{"formula": "Pca2₁ ZrO₂ with Ge on 3.12% and Ce on 3.12% of the cation sites", "case": "zero external stress, random alloy modelled by one Zr₃₀GeCeO₆₄ SQS", "xc": "r²SCAN+rVV10", "unit-cell volume per cation site [Å³]": 34.08, "mean polar off-site displacement of the anion sublattice from fluorite [angstrom]": 0.260}
{"formula": "elementary step Si₃H₈* → SiH₃SiHSiH₃* + H* on Mo₃Si(110) (Si termination) with PF₃ pre-adsorbed at 3.7 per nm²", "case": "supercell area of 1.35 nm²", "xc": "harmonic transition-state theory on r²SCAN+rVV10//rev-vdW-DF2", "remark": "the same calculation in rev-vdW-DF2 missed its lab check on clean surfaces' barriers; the barrier may be too high, as the path starts above the reactants' lowest state; the layer rearranges into a higher form than its reference, and a lower one may exist", "base-10 logarithm of the reaction probability per incident gas molecule at 300 °C, if not blocked by the layer": -0.5}
{"formula": "amorphous SiO₂ at a free-OH density of 1.4 nm⁻²", "case": "ligand transfer O* + CF4 → O-CF3* + F*, which hands F to a top Si atom (originally bonded to 4 O), 1.45 nm² supercell", "xc": "transition-state theory on RPBE//r²SCAN+rVV10", "remark": "not checked against measurements; a lower path may exist; one patch of a glass that a learned potential made; the site is in a strained three-membered ring; the surface is metastable, as it has a lower form", "log10 of the rate of passing over the activation barrier in s⁻¹ per available site, gas reactant at 1 Torr, 150 °C": -38.4, "log10 of the rate of passing over the activation barrier in s⁻¹ per available site, gas reactant at 1 Torr, 250 °C": -30.7, "log10 of the rate of passing over the activation barrier in s⁻¹ per available site, gas reactant at 1 Torr, 350 °C": -25.5}
{"formula": "homogeneous gas reaction NiCl₂ + GeH₃ → NiCl + GeH₃Cl (abstraction route)", "xc": "CCSD(T)//ωB97X-D3(BJ)", "remark": "the same calculation in ωB97M-V missed its lab check on transition metals' reaction enthalpies", "Δ_rH(298 K) [kJ/mol]": -45.4}
{"formula": "glassy In₂O₃", "case": "In atom (bonded to 6 O; 3.81 Å from the defect) at interstitial H (charge +1; as a hydroxyl; nearest metals In at 2.4 Å, In at 2.7 Å, In at 2.7 Å, In at 2.8 Å and In at 2.8 Å)", "xc": "r2SCAN", "remark": "not checked against measurements; a learned potential made the glass; without the cell's charged background, about 0.2 eV higher per unit of positive charge; with the core hole its sign may differ", "initial-state ΔBE(In 1s) vs. the In mean in the defect-free film [eV]": -0.05, "initial-state In 1s core-level binding energy shift relative to the same atom in the defect-free structure [eV]": 0.06}
{"formula": "germanium monovacancy near the interface of GeO₂ with the (001) face of germanium", "case": "in Ge, 2.1 Å from interface 1, site coordinated by 4 Ge, E_F at the Ge VBM, chemical potential referenced to Ge", "xc": "r2SCAN", "remark": "one site in one model; the defect moves or rebonds away from this site; includes a wider rearrangement of the stack; not converged with the cell's size; not checked against measurements", "defect formation energy in charge state 0 [eV]": 1.40, "defect formation energy in charge state -1 [eV]": 1.41, "defect formation energy in charge state -2 [eV]": 1.62}
{"formula": "amorphous oxide of In and Zn in the atomic ratio 5:1", "case": "In atom (neighbours O at 2.05, 2.07, 2.09, 2.24 and 2.47 Å; nearest metal In at 3.13 Å), undefected host, quenched structure no. 7", "xc": "HSE06 ΔSCF on r²SCAN geometries", "remark": "not checked against measurements; a learned potential made the glass", "In 3d core-level shift (CLS) from the mean In binding energy in the pristine film [eV]": 0.31}
{"formula": "the reactant complex of the gas-phase ligand exchange PtH2(MeCp)(CH3) + BH3 → PtH3(MeCp) + BH2CH3", "case": "singlet", "xc": "ωB97M-V//ωB97X-D3(BJ)", "remark": "not checked against measurements", "relative enthalpy ΔH at 298 K (isolated reactants taken as zero) [kJ/mol]": -37.6}
{"formula": "amorphous oxide of In and Ga in the atomic ratio 1:2", "case": "Ga atom (with a share of the trapped electrons; neighbours O at 1.87, 1.92 and 1.95 Å; nearest metal Ga at 2.49 Å; 3.81 Å from the defect) at interstitial H (charge -1; as a hydroxyl; nearest metals Ga at 2.4 Å, In at 2.6 Å, Ga at 2.7 Å, Ga at 2.8 Å and Ga at 3.1 Å)", "xc": "LAK ΔSCF on r²SCAN geometries", "remark": "not checked against measurements; a learned potential made the glass; metals trap two of the electrons, and in HSE06 such forms are almost never as stable as charge +1; includes a lasting rearrangement of the glass; without the cell's charged background, about 0.2 eV higher per unit of positive charge", "Ga 2p core-level shift (CLS) from the mean Ga binding energy in the pristine film [eV]": -0.45}
{"formula": "Mo/Si-terminated tetragonal MoSi₂(110) with one Mo atom at 0.1 Å depth replaced by Sn", "case": "off-site relaxation of Sn", "xc": "rev-vdW-DF2", "remark": "this method missed its lab check on pure metals", "substitution energy referenced to solid α-Sn and solid Mo [eV]": 1.24, "seg. energy (ref. like site at depth 4.6 Å, negative favors this site) [eV]": -4.20}
{"formula": "W atom inserted into amorphous Mo₂C", "case": "optimized from starting points in the largest free-volume pockets, avg. over sites", "xc": "r2SCAN", "remark": "a learned potential made the glass", "Bader partial charge of tungsten at the transition state of the lowest-activation-energy hop [e]": 0.67, "volume of the Bader basin of W at the easiest hop's saddle [Å³]": 15.0, "W magnetic moment at the saddle point of the easiest hop [μ_B]": 0, "minimum W–neighbour separation at the saddle point of the most facile hop [angstrom]": 2.14}
{"formula": "amorphous oxide of In and Ga in the atomic ratio 2:1", "case": "hydroxyl's O at interstitial H (charge +1)", "xc": "r²SCAN with half a core hole", "remark": "such values missed their lab check; a learned potential made the glass; some sites include a lasting rearrangement of the glass", "shift of the O K-edge absorption onset relative to the same atom without the defect, mean over the 11 sites bonded to 3 In [eV]": 2.06, "shift in the O K-edge absorption threshold from that of the same atom with no defect, average of the 3 sites with bonds to 1 indium and 1 gallium atoms [eV]": 1.77, "shift in the O K-edge absorption threshold from that of the same atom with no defect, average of the 7 sites with bonds to 1 indium and 2 gallium atoms [eV]": 1.74, "O K-edge absorption centroid shift relative to the same atom without the defect, averaged over 33 sites [eV]": 1.33, "lowest value over 33 sites of the oxygen K-edge X-ray absorption centroid shift, referenced to the same atom without the defect [eV]": 0.75, "O K-edge XAS center-of-mass shift relative to the same atom with no defect (top of the range over 33 sites) [eV]": 1.95}
{"formula": "In₂S₃/In₂S₃ bilayer with α-In₂Se₃-type layers, octahedral sides outward and stacking sequence AcBbA BcCaB", "case": "2 GPa out-of-plane compression, bottom-to-top site notation, anions capitalized", "xc": "r²SCAN+rVV10", "remark": "not checked against measurements; a layer's own planes slip at some shifts, so it may keep its form only by symmetry", "calculated band-gap energy [eV]": 1.40}
{"formula": "zinc-blende GaAs", "sg": "#216", "case": "complex formed by a silicon substitutional on gallium and a vacant gallium site (Si_Ga–Va_Ga), charge 0, Cs symmetry, local vibrational mode: the 3rd highest of 3", "xc": "r2SCAN", "remark": "the ground state's spin is unsure", "fractional contribution of the defect's silicon atom to the kinetic energy of the mode": 0.81, "highest single-atom kinetic energy fraction of the mode among 3 As neighbors at 2.41 Å from the defect Si atom": 0.06, "kinetic energy distribution (KED) fraction for the 2nd most contributing of 3 As atoms located 2.41 Å from the defect Si": 0.05, "mode kinetic energy fraction on As at 2.41 Å from the defect Si atom (3rd highest value among 3 such neighbors)": 0.05, "angle between ⟨100⟩ and the displacement of the defect Si atom [degrees]": 7}
{"formula": "reaction Ti(CH3)(Cp)* → Ti(Cp)* + CH3* on Si/Ti-terminated C54-TiSi2(131) (axes a < b < c)", "xc": "RPBE//rev-vdW-DF2", "remark": "this method puts whole depositions too far uphill", "reaction energy with each species adsorbed separately [eV]": 0.54}
{"formula": "added Sn atom in a-Si:H (H content 10 at.%)", "case": "q = +2 e, Fermi level in mid-gap, arithmetic mean over the global-minimum sites of the cells", "xc": "HSE06 on r²SCAN geometries", "remark": "not checked against measurements; a learned potential made the glass; the glass settled further in some cells", "solution energy with a gas-phase Sn atom as reference [eV]": -1.99}
{"formula": "amorphous Zn2SiO4", "case": "reaction Si-O + HCl → Si-Cl + H-O of one molecule with one Si-O bond, at one 1.63 Å bond picked for a low transition state, with the attacked Si bonded to 4 O, and the leaving O to 1 Si and 2 Zn at angles of 98° and 110° to the bond", "xc": "r²SCAN+rVV10", "remark": "this method missed its lab check on reaction energies; a learned potential made the glass; other bonds change too; the search is unsure in glasses with a metal; the molecule splits at another bond first", "net reaction energy E_rxn (reference: molecule in vacuum and empty glass matrix, negative values favorable) [eV]": 1.39}
{"formula": "Zn-substituted Pbca Hf₀.₅Zr₀.₅O₂ (antipolar orthorhombic), Zn/(all cations) = 3.12%, compensating O vacancy site fraction = 1.56%", "case": "lattice-matched to the polar phase's (111) plane under 0% biaxial strain, own minimum-energy orientation, cation disorder from a single Zr₁₆Hf₁₅ZnO₆₃ SQS", "xc": "HSE06 on r²SCAN+rVV10 geometries", "remark": "not checked against measurements", "total energy difference with respect to the Pca2_1 ferroelectric film [meV per formula unit]": -5.0}
{"formula": "amorphous 2:1:3 indium-gallium-zinc oxide", "case": "Ga atom (with a share of the trapped electrons; neighbours O at 1.87, 1.90 and 1.93 Å; nearest metal Zn at 2.69 Å; 1.65 Å from the defect) at an O vacancy (charge 0; the missing O was bonded to 1 In, 1 Ga and 1 Zn; nearest metals Ga at 1.7 Å, Zn at 1.7 Å, In at 2.2 Å, In at 3.0 Å and Zn at 3.3 Å)", "xc": "r²SCAN ΔSCF", "remark": "not checked against measurements; a learned potential made the glass", "Ga 2p core-level shift (CLS) from the mean Ga binding energy in the pristine film [eV]": -0.59}
{"formula": "AlCl adlayer on Al-terminated Ni₂Al₃(10-11)", "case": "supercell area of 1.21 nm²", "xc": "rev-vdW-DF2", "remark": "not checked against measurements; lies above a mixture of thinner and denser layers in rev-vdW-DF2", "adsorption energy per adsorbate averaged over the adlayer, 4.1 per square nanometre, negative if bound [eV]": -2.05}
{"formula": "amorphous 1:4:1 indium-gallium-zinc oxide", "case": "O atom (neighbours Ga at 1.83 Å (which has 4 O), Ga at 1.86 Å (3 O), Ga at 1.89 Å (4 O); 4.01 Å from the defect) at an O vacancy holding one H (charge 0; as H on metal; the missing O was bonded to 1 In, 1 Ga and 1 Zn; nearest metals Zn at 2.3 Å, Ga at 2.4 Å, In at 2.6 Å, Ga at 2.9 Å and Zn at 3.1 Å)", "xc": "r2SCAN", "remark": "not checked against measurements; a learned potential made the glass; this form is never the stable one in HSE06", "isotropic ¹⁷O hyperfine constant a_iso [MHz]": -61.1, "¹⁷O hyperfine principal value (smallest in magnitude) [MHz]": -47.6, "intermediate-magnitude principal component of the oxygen-17 hyperfine interaction [MHz]": -47.9, "¹⁷O HFC tensor principal value of greatest magnitude [MHz]": -88.0}
{"formula": "uncovered (111) face of platinum", "case": "C atom (in C6H5CoO; bonded to O and Co, and to Pt of the surface) of the adsorbed product of the step CoCp(CO)2 → Co(C5H5)(CO)* + CO*, surface concentration Γ = 0.94 nm⁻²", "xc": "RPBE ΔSCF on r²SCAN+rVV10 geometries", "remark": "its lab check passed, but had no case like this; not fully relaxed in its magnetic state; the product may have lower forms", "C 1s binding energy (referenced to the Fermi level, calibrated to one measured line) [eV]": 285.62}
{"formula": "hydroxylated α-Al₂O₃(0001) with a bridging OH density of 15.3 nm⁻²", "case": "band of the O-H stretch of hydrogen-bonded OH bonded to two Al (the higher in wavenumber of 2 such; one mode per cell) at the reacting site before the step O-SiMe3* + Al2Me6 → O-Al2Me5* + SiMe4 (earlier: SiMe3(NMe2) binds at O-H and loses NMe2 as HNMe2), 1.4 nm² surface cell", "xc": "rev-vdW-DF2", "remark": "such values missed their lab check in r2SCAN+rVV10", "harmonic frequency [1/cm]": 3725}
{"formula": "TaSi₂", "sg": "#180", "case": "vacancy-mediated gallium diffusion, substituting for Si, as a complex with a vacant Si site", "xc": "r2SCAN", "Bader charge of Ga in the lowest-energy configuration [e]": -0.12, "μ(Ga) in the lowest-energy state [μ_B]": 0, "ΔV_rel (ground state) [Å³]": 1.5, "shortest Ga-Si distance in the lowest-energy state [angstrom]": 2.51, "shortest Ga-Ta distance in the lowest-energy state [angstrom]": 2.67}
{"formula": "amorphous oxide of Ga and Zn in the atomic ratio 5:1", "case": "O atom (bonded to 3 Ga; 3.15 Å from the defect) at interstitial H (charge -1; as H on metal; nearest metals Ga at 1.6 Å, Ga at 2.6 Å, Ga at 2.7 Å, Ga at 2.8 Å and Zn at 2.9 Å)", "xc": "r2SCAN", "remark": "such values missed their lab check; a learned potential made the glass; usually not the lowest form at this charge", "C_Q (e²qQ/h) of ¹⁷O [MHz]": 4.40, "EFG tensor asymmetry": 0.87}
{"formula": "w-AlN", "case": "complex formed by a beryllium substitutional on aluminum and a zinc substitutional on aluminum (Be_Al–Zn_Al), most stable geometry for each charge state", "xc": "HSE06", "remark": "not checked against measurements", "formation energy relative to the unstrained crystal at -1.5% hydrostatic volume strain, charge -1, Fermi energy at the valence band edge [meV]": -5, "formation energy relative to the unstrained crystal at +1.5% hydrostatic volume strain, charge -1, Fermi energy at the valence band edge [meV]": -3, "change in defect formation energy at -2% biaxial strain in the (001) plane for charge state -1, with the Fermi level at the VBM [meV]": 221, "change in defect formation energy at +2% biaxial strain in the (001) plane for charge state -1, with the Fermi level at the VBM [meV]": -270, "change in defect formation energy at -1% strain under uniaxial stress along [100] for charge state -1, most favorable orientation, Fermi level at the VBM [meV]": 43, "change in defect formation energy at +1% strain under uniaxial stress along [100] for charge state -1, most favorable orientation, Fermi level at the VBM [meV]": -50}
{"formula": "amorphous In-Ga-Zn oxide (In:Ga:Zn = 2:3:1)", "case": "In atom (bonded to 6 O at 2.07 to 2.27 Å), defect-free, quenched sample 3", "xc": "LAK on r²SCAN geometries", "remark": "such values missed their lab check, which had only other elements; a learned potential made the glass", "indium-115 quadrupolar coupling C_Q [MHz]": -77}
{"formula": "Ta adatom on bare ZrN(100)", "xc": "rev-vdW-DF2", "remark": "the same calculation in r2SCAN+rVV10 missed its lab check on barriers; the program warned about an electronic state", "adatom migration barrier for hopping in the most favourable direction [eV]": 1.180}
{"formula": "β-Ga2O3", "sg": "C2/m", "case": "Ca on Ga's site next to Zn on Ga's site, charge -1, spin 1/2, on the Ga site with 4 O at a mean 1.84 Å and the Ga site with 6 O at a mean 2.00 Å, about C1 symmetry, nucleus: O with 3 Ga at 1.86 to 1.98 Å, 2.98 Å from the atom with the most spin", "xc": "HSE06", "smallest-magnitude principal value of the ¹⁷O hyperfine tensor [MHz]": 1.71, "¹⁷O HFC principal value A_ii (second largest in magnitude) [MHz]": 1.74, "¹⁷O HFC principal value A_ii (greatest in magnitude) [MHz]": -11.3, "A_iso^core(¹⁷O) [MHz]": 3.53}
{"formula": "La₂Si₂O₇ with an amorphous structure", "case": "reaction Si-O + H2 → Si-H + H-O of one molecule with one Si-O bond, at one 1.63 Å bond picked for a low transition state, with the attacked Si bonded to 4 O, and the leaving O to 1 Si and 2 La at angles of 99° and 124° to the bond, with the molecule beside it, before it reacts", "xc": "r²SCAN+rVV10", "remark": "a learned potential made the glass; other bonds change too", "net atomic charge on the attacked Si (Bader) [e]": 3.20, "Bader charge on the leaving O atom [e]": -1.54, "Bader charge of the molecule's attacking hydrogen [e]": -0.11, "net Bader charge on the transferring H [e]": 0.09}
{"formula": "otherwise H-covered diamond(111)", "case": "reaction BH2* → BH* + H* (decomposition of an adsorbed fragment; the group's H moves to a surface C atom that is two bonds from its site) at two neighbouring top atoms (C-BH2 and bare C), 0.88 nm² cell", "xc": "r²SCAN+rVV10", "remark": "this method missed its lab check on barriers", "E_a [eV]": 0.95, "E_a (reverse) [eV]": 0.83}
{"formula": "solid Co(C12H12) (C12H12 has SMILES c1c[cH-]c(CCc2ccc[cH-]2)c1)", "case": "molecular solid crystallizing in P-3c1, primitive cell containing 18 formula units", "xc": "r²SCAN+rVV10//rev-vdW-DF2", "remark": "the same calculation in rev-vdW-DF2 missed its lab check on differences between like compounds", "static-lattice sublimation energy [kJ/mol]": 104.0, "molar enthalpy of sublimation at T = 298 K, taken as the electronic sublimation energy minus 2RT [kJ/mol]": 99.1}